DFT results

| crystal | space group | case | functional | result |
|---|---|---|---|---|
| MgPt2Zn3 | P6/mmm | - | DFT-LDA | mean density of states in a window of roughly ±0.2 eV centred on EF 0.305 states/eV per atom; Voigt–Reuss–Hill shear modulus 52.66 GPa; Hill-averaged Young's modulus 141.4 GPa; C11 195.5 GPa; C12 120.5 GPa; C13 104.1 GPa |
| ordered TiCd0.75Hg0.25 | #139 | - | GGA-PBEsol | mean density of states in a window of roughly ±0.2 eV centred on EF 1.068 states/eV per atom; spin polarisation of the electronic states near the Fermi level -20.61 %; Voigt–Reuss–Hill shear modulus 48.86 GPa; Hill-averaged Young's modulus 126.5 GPa; C11 147.2 GPa; C12 67.43 GPa |
| Sc3S2 | R-3m | - | GGA-PBEsol | mean density of states in a window of roughly ±0.2 eV centred on EF 0.951 states/eV per atom |
| Pt6Al2B | #225 | - | rev-vdW-DF2 | mean density of states in a window of roughly ±0.2 eV centred on EF 0.474 states/eV per atom |
| PtB2 | #59 | - | r²SCAN | mean density of states in a window of roughly ±0.2 eV centred on EF 0.297 states/eV per atom |
| AuCu5 | P4/mmm | - | r²SCAN | mean density of states in a window of roughly ±0.2 eV centred on EF 0.283 states/eV per atom; isotropically averaged Drude plasma energy 8.274 eV; basal-plane Drude plasma energy ħω_p 8.218 eV; ωp ∥ c 8.386 eV; directionally averaged resistivity–mean free path product 7.790 10⁻¹⁶ Ω m²; basal-plane ρλ 7.602 10⁻¹⁶ Ω m² |
| MoAs | #187 | -1% [0001] uniaxial strain | optB86b-vdW | mean density of states in a window of roughly ±0.2 eV centred on EF 0.480 states/eV per atom; mean carrier speed at the Fermi energy 5.201 10⁵ m/s; isotropically averaged Drude plasma energy 4.866 eV; basal-plane Drude plasma energy ħω_p 4.625 eV; ωp ∥ c 5.315 eV; directionally averaged resistivity–mean free path product 12.41 10⁻¹⁶ Ω m² |
| YbIn2Sb2 | #164 | - | PBEsol+SOC | mean density of states in a window of roughly ±0.2 eV centred on EF 0.573 states/eV per atom |
| CoNiAg4 | #123 | using the CoNiCu4 cell parameters | BLYP | mean density of states in a window of roughly ±0.2 eV centred on EF 0.602 states/eV per atom; spin polarisation of the electronic states near the Fermi level -45.00 %; highest spin moment of any atom 1.306 Bohr magnetons |
| LaInSi2 | #164 | (11-20) plane strained biaxially by -3% | AM05 | mean density of states in a window of roughly ±0.2 eV centred on EF 0.325 states/eV per atom |
| BaAu2Sn2 | #139 | shear strain of +1.5% between the [110] and [001] directions | optB88-vdW | mean density of states in a window of roughly ±0.2 eV centred on EF 0.480 states/eV per atom; E_strained − E_unstrained 0.432 meV atom⁻¹; τ_shear 0.354 GPa |
| TiHf2NbC2 | #6 | - | DFT-LDA | mean density of states in a window of roughly ±0.2 eV centred on EF 0.647 states/eV per atom |
| CrB-type NbB | - | shear strain of +3% between the [001] and [010] directions | rev-vdW-DF2 | mean density of states in a window of roughly ±0.2 eV centred on EF 0.242 states/eV per atom; mean carrier speed at the Fermi energy 5.905 10⁵ m/s; E_strained − E_unstrained 6.020 meV atom⁻¹; τ_shear 5.560 GPa |
| AgInSe2 | #166 | (11-20) plane strained biaxially by -0.75% | r²SCAN | mean density of states in a window of roughly ±0.2 eV centred on EF 0.215 states/eV per atom; mean carrier speed at the Fermi energy 3.527 10⁵ m/s; E_strained − E_unstrained 0.864 meV atom⁻¹; average in-plane normal stress (+ tensile, − compressive) -0.826 GPa |
| Ti4Si3Pt | #65 | using the Ti4Si3Ge cell parameters | GGA-PBEsol | mean density of states in a window of roughly ±0.2 eV centred on EF 0.961 states/eV per atom |
| TaPt2 | #71 | shear strain of +1.2% between the [100] and [010] directions | GGA-PBEsol | mean density of states in a window of roughly ±0.2 eV centred on EF 0.507 states/eV per atom; mean carrier speed at the Fermi energy 6.217 10⁵ m/s; E_strained − E_unstrained 1.143 meV atom⁻¹; τ_shear 1.968 GPa |